| formula | space group | system | method | remark | result | measured |
|---|---|---|---|---|---|---|
| TaNbAu2 | Cmm2 | (0 1 0) surface plane, 4.2 Å film | r2SCAN meta-GGA | - | density of states N(E) averaged over approximately EF ± 0.2 eV 0.616 states/eV per atom | - |
| Pb3Se2Te | P2/m | (1 1 0) surface plane, 11.4 Å film | HSEsol | - | ionization potential (IP) 5.02 eV | - |
| Cu2B2S3Se | C2 | Hg_Cu defect, 1 in 8 | r2SCAN meta-GGA | - | a 10.39 Å; b-axis length 5.074 Å; cell parameter along the c axis 5.236 Å; average nearest-neighbor distance at the 4-coordinate dopant site 2.579 Å; relative variation of the volume per atom 3.091 % | - |
| TiPt2CuAl2 | P2/m | - | HSEsol | - | calculated band gap 0.00 eV | - |
| FrTlCl3 | Fm-3m | - | PET-MAD-S 1.6+D3(BJ) (machine-learned potential) | - | longitudinal wave speed cL in a polycrystal 2.715 km s⁻¹; polycrystalline shear wave velocity 1.347 km s⁻¹; elastic Debye temperature θD 140.2 K | - |
| Cr2B | Fddd | (0 1 0) surface plane, 7.3 Å film | DFT-LDA | - | density of states N(E) averaged over approximately EF ± 0.2 eV 1.138 states/eV per atom | - |
| YSc4 | I4/mmm | - | r2SCAN meta-GGA | - | density of states N(E) averaged over approximately EF ± 0.4 eV 1.784 states/eV per atom | - |
| zinc-blende BeSe | F-43m | Si_Se defect, 1 in 27 | HISS | - | calculated widest band gap in the vicinity of the Fermi level 1.648 eV; calculated energy gap between occupied and unoccupied states 0.000 eV; cell spin magnetic moment 2 Bohr magnetons; highest spin moment of any atom 0.536 Bohr magnetons | undoped BeSe (F-43m): band gap 4.2 eV |
| Cd2Hg2S3Se | Pm | - | r2SCAN meta-GGA | - | a 5.965 Å; b-axis length 4.219 Å; cell parameter along the c axis 8.431 Å | - |
| Mo2IrRh | Pmm2 | neutral V_Rh defect, 32-atom cell, from the pure elements | PET-OMat-S (machine-learned potential) | - | formation energy E_f 3.04 eV | - |
| MnPt3Sb8 | R-3 | (0001) surface plane, 11.1 Å film | GAM | not the ground state | work function Φ 4.30 eV | - |
| V3P | Pm-3n | As_P defect, 1 in 8 | HISS | - | density of states N(E) averaged over approximately EF ± 0.4 eV 0.294 states/eV per atom | - |
| Sn2Ge2SSe7 | P1 | Al_Ge defect (next to 6 Se), 1 in 4 | HSE06+D3(BJ) | - | ΔE_sub -1.20 eV | - |
| GeSiC | Cm | neutral Si vacancy (next to 2 C), 36-atom cell | r2SCAN+SOC | - | density of states N(E) averaged over approximately EF ± 0.4 eV 0.176 states/eV per atom | - |
| ZrNbCN | Pmm2 | neutral V_Zr defect (next to 2 C and 4 N), 32-atom cell | HSE12s | - | density of states N(E) averaged over approximately EF ± 0.4 eV 0.271 states/eV per atom | - |
| HfTiN2 | Pmmn | (0 1 0) surface plane, 4.4 Å film | r2SCAN meta-GGA | - | work function Φ 2.70 eV | - |
| Hf3Ti2S2Se8 | P3m1 | neutral V_Ti defect (next to 6 Se), 45-atom cell, from the pure elements | SevenNet-l3i5+D3(BJ) (machine-learned potential) | doubtful | formation energy E_f 4.76 eV | - |
| chalcopyrite CdGeAs2 | - | In_Cd defect, 1 in 10 | r2SCAN+rVV10 | doubtful | ΔE_sub 0.45 eV | - |
| scheelite-type BaMoO4 | I41/a | Co_Mo defect, 1 in 4 | WC | - | cell spin magnetic moment 2.985 Bohr magnetons; highest spin moment of any atom 1.545 Bohr magnetons | - |
| Ta2MnFe7Cd2 | Pm | - | r2SCAN meta-GGA | - | net magnetic moment μ 1.15 Bohr magnetons per atom | - |
| RbMnO4 | Pnma | (0 0 1) surface plane, 7.6 Å film | PET-OMat-S (machine-learned potential) | - | E_surf 0.08 J/m^2 | - |
| Ti2V2CN3 | R-3m | (11-20) surface, 7.4 Å film | DFT (PBEsol) | - | E_surf 2.83 J/m^2 | - |
| C40 WSi2 | - | P_Si defect, 1 in 18 | HSE06 hybrid DFT | doubtful: it includes the strain energy of another functional's geometry | ΔE_sub 1.42 eV | - |
| RhCo | P2/m | - | DFT (PBEsol) | - | a 4.412 Å; b-axis length 2.612 Å; cell parameter along the c axis 6.308 Å; density 11.09 g cm⁻³; mean distance to the closest neighbouring atom 2.522 Å; lattice parameter β (conventional cell) 91.29 degrees | - |
| MgZn2Te3 | P21 | Au substituting for Zn (site 1 of 2), 1 in 8 | r2SCAN meta-GGA | - | a 6.174 Å; b-axis length 6.213 Å; cell parameter along the c axis 9.996 Å; average nearest-neighbor distance at the 4-coordinate dopant site 2.734 Å; relative variation of the volume per atom 0.420 % | - |
| Ni3O8 | R-3 | N substituting for O (4-fold site), 1 in 24 | r2SCAN meta-GGA | not the ground state | ΔE_sub 1.14 eV | - |
| SnGe2Si3N8 | R3m | neutral V_Si defect, 28-atom cell, from the pure elements | DFT-LDA | doubtful: it includes the strain energy of another functional's geometry | formation energy E_f 10.04 eV | - |
| ZrNb2Te6 | C2/m | sheet, 2 layers | optB86b-vdW | doubtful: the cells may differ in a second way, such as a distortion that only some of them made, so their differences needn't come from the stated change | density of states N(E) averaged over approximately EF ± 0.2 eV 0.699 states/eV per atom | - |
| MgCu6Zn6 | P6/mmm | (10-11) surface plane, 3.8 Å film | r2SCAN meta-GGA | - | density of states N(E) averaged over approximately EF ± 0.2 eV 0.328 states/eV per atom | - |
| VZn2CdGa3 | C2/m | - | r2SCAN meta-GGA | - | density 7.184 g cm⁻³; mean distance to the closest neighbouring atom 2.643 Å; a 9.414 Å; b-axis length 5.268 Å; cell parameter along the c axis 5.661 Å; lattice parameter β (conventional cell) 124.0 degrees | - |
| KTaO3 | Cmmm | neutral V_K defect, 30-atom cell, from the pure elements | MACE-MPA-0+D3(BJ) (machine-learned potential) | - | formation energy E_f 3.33 eV | - |
| Mg8Ag6Sn | R-3 | (0001) surface plane, 11.2 Å film | DFT-LDA | - | work function Φ 3.46 eV | - |